Computed values

formula	symmetry	system	method	theoretical band gap [eV]
Hf₂Mn₃Ga	R-3m	-0.5% biaxial strain in the (0001) plane	DFT-r2SCAN	0.00